{"compound": "amorphous SiO2 with 4.1 OH per nm²", "system": "reaction O-[C3H9Si]* + NiCp2 → O-Ni(C5H5)* + [C3H9Si]C5H5 (NiCp2 = bis(cyclopentadienyl)nickel) at a full inhibitor layer of (dimethylamino)trimethylsilane (bound by SiMe3(NMe2) + H* → SiC3H9* + C2H7N; 2.8 per nm²), 1.45 nm² cell", "method": "rev-vdW-DF2//r2SCAN+rVV10", "remark": "not checked against measurements; one patch of a glass that a learned potential made; the slab has a lower form", "energy of the transition state with respect to the separated reactants [eV]": 2.88, "barrier height measured from the adsorbed state [eV]": 3.37, "energy of the separated products relative to the separated reactants [eV]": 1.77}
{"compound": "hydroxylated monoclinic HfO2(-111), with 2.3 terminal OH and 2.3 bridging OH per nm²", "system": "reaction O-[C3H9Si]* + HfCl4 → O-HfCl3* + [C3H9Si]Cl at a full inhibitor layer of (dimethylamino)trimethylsilane (bound by SiMe3(NMe2) + H* → SiC3H9* + C2H7N; 3.1 per nm²), less one molecule per cell,, 1.31 nm² cell", "method": "ωB97M-V//r2SCAN+rVV10", "remark": "not checked against measurements; the reference layer relaxed to a lower form", "energy of the transition state with respect to the separated reactants [eV]": -1.23, "barrier height measured from the adsorbed state [eV]": 1.52, "reaction energy to the adsorbed products, relative to the separated reactants [eV]": -1.97, "energy of the separated products relative to the separated reactants [eV]": -1.32}
{"compound": "bare (100) face of TiN", "system": "reaction Ru(EtCp)2 → C14H17Ru* + H* (by C-H scission, on the surface's metal atoms; Ru(EtCp)2 = bis(ethylcyclopentadienyl)ruthenium) at a full inhibitor layer of p-toluidine (bound by toluidine → C7H8N* + ½ H2; 5.6 per nm²), less one molecule per cell,, in-plane cell area 1.78 nm²", "method": "optB88-vdW//r2SCAN+rVV10", "remark": "not checked against measurements; from a constrained structure, not a true saddle", "energy of the transition state with respect to the separated reactants [eV]": 3.42, "barrier height measured from the adsorbed state [eV]": 4.37, "change in transition-state energy on inhibition, inhibited minus uninhibited, most favourable site on each surface [eV]": 3.21}
{"compound": "clean W(110) surface", "system": "reaction HfCp(NMe2)3 → C11H22HfN3* + H* (by C-H scission; HfCp(NMe2)3 = (cyclopentadienyl)tris(dimethylamido)hafnium) at a full inhibitor layer of aniline (bound by aniline → C6H6N* + ½ H2; 2.7 per nm²), less one molecule per cell,, in-plane cell area 1.48 nm²", "method": "rev-vdW-DF2//r2SCAN+rVV10", "remark": "not checked against measurements; an unconfirmed saddle", "energy of the transition state with respect to the separated reactants [eV]": -0.71, "change in transition-state energy on inhibition, inhibited minus uninhibited, most favourable site on each surface [eV]": 1.96}
{"compound": "clean Cu(111) surface", "system": "reaction Ru(tmm)(CO)3 → Ru(tmm)(CO)2* + CO* (Ru(tmm)(CO)3 = tricarbonyl(trimethylenemethane)ruthenium) at a full inhibitor layer of octylphosphonic acid (bound by OctPO3H2 → PC8H18O3* + ½ H2; 5.4 per nm²), less one molecule per cell,, in-plane cell area 1.48 nm²", "method": "r2SCAN+rVV10", "remark": "not checked against measurements; a structure isn't fully relaxed; a surface atom is drawn up, over an unknown barrier; from a constrained structure, not a true saddle; the inhibitors move aside, over an unknown barrier; the reference layer relaxed to a lower form", "energy of the transition state with respect to the separated reactants [eV]": 3.60, "barrier height measured from the adsorbed state [eV]": 3.96, "change in transition-state energy on inhibition, inhibited minus uninhibited, most favourable site on each surface [eV]": 4.22}
{"compound": "clean Ru(0001) surface", "system": "reaction CoCp(CO)2 → C7H4CoO2* + H* (by C-H scission; CoCp(CO)2 = dicarbonyl(cyclopentadienyl)cobalt) at a full inhibitor layer of acetic acid (bound by AcOH → C2H3O2* + ½ H2; 7.6 per nm²), in-plane cell area 1.57 nm²", "method": "r2SCAN+rVV10", "remark": "not checked against measurements; a structure isn't fully relaxed; a surface atom is drawn up, over an unknown barrier; from a constrained structure, not a true saddle; the inhibitors move aside, over an unknown barrier", "energy of the transition state with respect to the separated reactants [eV]": 5.87, "barrier height measured from the adsorbed state [eV]": 6.35, "change in transition-state energy on inhibition, inhibited minus uninhibited, most favourable site on each surface [eV]": 9.09}
{"compound": "amorphous Si3N4 with 4.3 NH2 and 4.3 NH per nm², carrying the product of RuCpEt(CO)2 → RuC9H10O2* (with new covalent bonds)", "system": "reaction Ru(C5H5)Et(CO)2* + H2 → RuH(C5H5)(CO)2* + C2H6, in-plane cell area 1.16 nm²", "method": "r2SCAN+rVV10", "remark": "not checked against measurements; a higher saddle may lie on the way; an approximate top, which may be no true saddle; its edge-sharing tetrahedra may be unusually reactive; one patch of a glass that a learned potential made; the reference surface relaxed to a lower form; the slab has a lower form", "energy of the transition state with respect to the separated reactants [eV]": 1.79}
{"compound": "hydroxylated wurtzite ZnO(0001) (5.6 bridging OH/nm²)", "system": "reaction MoO2Cl2 → MoO2Cl* + Cl* at a full inhibitor layer of aniline (bound by aniline + OH* → C6H6N* + H2O; 4.9 per nm²), less one molecule per cell,, in-plane cell area 1.44 nm²", "method": "rev-vdW-DF2//r2SCAN+rVV10", "remark": "not checked against measurements; the polar slab has an unscreened field; the top may be a constrained point on the way into the layer; the top of the way in, as none of the reaction's own was located", "energy of the transition state with respect to the separated reactants [eV]": 0.27, "change in transition-state energy on inhibition, inhibited minus uninhibited, most favourable site on each surface [eV]": 3.22}
{"compound": "bare Mo(110)", "system": "reaction [C6H5N]H* + AlCl3 → [C6H5N]AlCl2* + HCl at a full inhibitor layer of aniline (bound by aniline → C6H6N* + ½ H2; 2.6 per nm²), 1.54 nm² cell", "method": "rev-vdW-DF2//r2SCAN+rVV10", "remark": "not checked against measurements; from a constrained structure, not a true saddle; the products lie above the transition state", "energy of the transition state with respect to the separated reactants [eV]": 0.34}
{"compound": "clean CoSi₂(111) terminated by a Si-Co-Si trilayer", "system": "reaction MoF6 → MoF5* + F*, in-plane cell area 1.10 nm²", "method": "optB88-vdW//r2SCAN+rVV10", "remark": "r2SCAN+rVV10 missed its lab check on barriers; a higher saddle may lie on the way; a lower path may exist; a structure isn't fully relaxed; other bonds change too; the saddle covers only part of the step; the saddle may be that of another motion", "energy of the transition state with respect to the separated reactants [eV]": -1.56}
{"compound": "OH-terminated disordered RuO₂ layer on Ru(0001) at 3.8 OH/nm², modelling native ruthenium oxide", "system": "reaction O-H* + AlMe3 → O-AlMe2* + CH4 (AlMe3 = trimethylaluminium), in-plane cell area 1.57 nm²", "method": "rev-vdW-DF2//r2SCAN+rVV10", "remark": "r2SCAN+rVV10 missed its lab check on barriers; a higher saddle may lie on the way; its electronic state is in doubt; one patch of a glass that a learned potential made; the reference surface relaxed to a lower form", "energy of the transition state with respect to the separated reactants [eV]": -1.49}